Formula & Symmetry & System & Functional & Result & expt. \\
\hline
Hg$_{3}$S$_{2}$Se & R3 & - & DFT (PBEsol) & formation energy from the elements -0.18 eV atom⁻¹ & - \\
titanium nitride & - & -1% biaxial strain parallel to (001) & DFT (PBEsol) & density ρ 5.611 g/cc; ⟨d$_{NN}$⟩ 2.082 Å; minimum distance from N to its nearest neighbors 2.082 Å; longest N–neighbour distance in the first coordination sphere 2.112 Å; strain component in the direction normal to (001) 0.413 % & unstrained TiN (NaCl type, Fm-3m): density 5.44 g/cm³ \\